Computed values

We ran r²SCAN on tetragonal Nb1 Ru2 Ti1 (space group P4/mmm) and found that its titanium 3d density of states at the Fermi energy per eV per titanium atom is 0.32, its niobium 4d density of states at the Fermi energy per eV per niobium atom is 1.25 and its ruthenium 4d density of states at the Fermi energy per eV per ruthenium atom is 0.50.